Calculated properties

compound, system, functional, remark, result
"W(CO)6/AlN(10-10), clean surface", "coverage 1.08 per nm², intact", ωB97M-V//r2SCAN+rVV10, "not checked against measurements; at best metastable, as a reacted form is lower in r2SCAN+rVV10; a bond of the surface opens", "adsorption energy, negative when adsorption is favourable -3.56 eV"
"anatase TiO2:Nd,Ta (1 Nd and 1 Ta at Ti sites, 16-formula-unit cell)", "lowest arrangement found, stress-free, space group P1, the ideal anatase cell's axes a ≤ b", DFT-PBEsol, not checked against measurements; functionals disagree on whether it's polar; includes local shifts around the defects, avg. Ti polar shift ∥ a 0.020 Å; b component of the average Ti polar displacement 0.008 Å; mean polar off-centring of titanium along the c axis 0.029 Å
gas-phase oxidative addition Rh(EtCp) + SiH2Cl2 → RhH(SiHCl2)(EtCp), -, PBE0-D3(BJ)//ωB97X-D3(BJ), "the same calculation in ωB97M-V missed its lab check on transition metals' reaction enthalpies; a species has a lower, rearranged form; an atom bridges the metal and another atom in the product", ΔrH(298 K) -226.3 kJ mol⁻¹
InP (space group F-43m) doped with 6.1×10²⁰ cm⁻³ Ti occupying 3.12% of the In sublattice, "periodic array of neutral dopants, at the undoped r2SCAN+rVV10 lattice, site symmetry -42m, no spin-orbit coupling", TASK on r2SCAN geometries, "not checked against measurements; another form is close in energy, and other methods may prefer it", magnetic moment per impurity atom 1 μB; on-site magnetic moment of titanium 0.94 μB; mag. moment on the atoms bonded to Ti -0.16 μB